compound, symmetry, case, theory, remark, result
SnZrSe3Te, -, "atomically thin sheet, ε_biax = +1.5% in plane", PBEsol, -, mean distance to the nearest neighbour 2.700 Å; height between the outermost atoms 3.435 Å; shortest distance from Sn to its first shell of neighbours 2.729 Å; longest distance from Sn to its first shell of neighbours 2.998 Å
ordered In0.25Al0.75As, Pm, -, PBE, -, mean distance from the In site to its 4 nearest neighbours 2.632 Å
zirconium titanium niobium nitride Zr2Ti2NbN5, Immm, (100)-plane biaxial strain: -1.5%, PBEsol, -, "density of states within about 0.2 eV of the Fermi level 0.406 states/eV per atom; energy relative to the unstrained cell 8.473 meV/atom; mean in-plane stress, positive in tension -8.426 GPa"
L12 Zn3Nb, -, -, MACE-MPA-0 (machine-learned potential), without LO-TO splitting, top optical phonon 237 cm⁻¹
Zn6S3Se2Te, P3m1, -, HSE03, -, calculated band gap 1.00 eV
chromium vanadium oxide CrVO3, R3c, -, MACE-MPA-0 (machine-learned potential), -, volume 10.5 Å³ per atom
SnReS3Se, P3m1, at 1.5 GPa, rVV10, -, lattice constant a 3.608 Å; lattice constant c 11.35 Å; density 6.229 g/cm³; mean distance to the nearest neighbour 2.541 Å; shortest distance from Sn to its first shell of neighbours 2.585 Å; longest distance from Sn to its first shell of neighbours 2.691 Å
Ca3Ga, Fm-3m, at 4 GPa, BLYP, -, volume 27.3 Å³ per atom